First-principles data

r2SCAN+rVV10 predicts that the etch step *Ga + *OH + HI(g) → *Ga-I + H2O(g) (HI turning OH into H2O) on GaAs(110), with one OH on each top Ga and one H on each top As (in-plane supercell area: 1.35 nm2) (remark: the saddle covers only a later part of the step; the surface is metastable, as it has a lower form) has a Ga-I separation at the saddle point (bond formed in the reaction) of 3.31 Å, an O-H separation at the saddle point (bond formed in the reaction) of 0.99 Å, a r(I-H) at the TS, bond broken of 2.35 Å, a r(O-Ga) at the TS, bond broken of 2.01 Å and an ω_imag at the TS, lower bound on its absolute value of 42 cm⁻¹.